ZrC$_{0.733}$N$_{0.267}$ (Fm$\bar{3}$m), randomly substituted solid solution; DFT-r2SCAN; mixing energy: -49.9 meV/atom; interaction parameter: -0.510 eV per shared site; density: 6.72 g/cm³; volume above Vegard's law: 0.1 %
TiCu$_{2}$Te$_{3}$ (C2/m), Sb$_{\mathrm{Te}}$ center, 4i site, fractional coordinates 0.25, 0, 0.21, growth regime where this defect forms most readily; r2SCAN with HSE06 band edges; formation energy with Fermi level at valence band top (charge 0): 0.51 eV; formation energy with Fermi level at valence band top (charge -1): 0.52 eV
In$_{2}$PdYb (Cmcm), isolated Cu impurity; DFT-r2SCAN (remark: it replaces Pd); heat of solution at saturation: 0.07 eV; change of volume: -2.8 Å³ per solute atom
Dy2O3 (Ia-3, no. 206), indium atom occupying a dysprosium lattice site, 8a position with (x, y, z) = (0, 0, 0); r2SCAN with HSE06 band edges (remark: 4f levels left out); transition level above valence band (0/-2): 4.74 eV; transition level below conduction band (0/-2): 0.74 eV